Computed values

Sn₂CaO₅ (C2/c) was studied in DFT-PBEsol, where its calculated band gap equals 1.61 eV.

VTi2Si3C6 (P3m1) (+2% uniaxial strain along [11-20]) was studied in OFR2, where its calculated band gap equals 0.00 eV.

InPSTe₂ (Imm2) (pressure: 0.5 GPa) was studied in DFT (LDA), where its calculated band gap equals 0.00 eV.

Within GW (G0W0@HSE06), Cs2SnCl3Br (I4mm) is found to have a calculated band gap of 3.13 eV.

Within hybrid DFT (HSE06), SbNiF₆ (R3̄) (pressure: 3 GPa) (remark: doubtful) is found to have a calculated band gap of 0.56 eV.

C4H9NO4S (Pc) was studied in HSE03, where its calculated band gap equals 5.15 eV.

Within hybrid DFT (HSE06), MgCdZnSe3 (P63mc) is found to have a calculated band gap of 2.13 eV.

Within hybrid DFT (HSE06), AuMo₄GeC₂ (P6̄m2) (-1.6% uniaxial deformation along [112̄0]) is found to have a calculated band gap of 0.00 eV.

Within r2SCAN+D3(BJ), C10H24P2O4 (C2/m) (remark: doubtful: the cell isn't fully relaxed) is found to have a calculated band gap of 3.73 eV.

Within MS-PBEl, AsP₃ (R3m) ((0001) plane strained biaxially by -2.25%) is found to have a calculated band gap of 0.23 eV.

AlSr₃ (P4/mmm) was studied in HSE12s, where its calculated band gap equals 0.00 eV.

Within v2-sregTM, YBa₅C₆ (C2/m) is found to have a calculated band gap of 0.00 eV.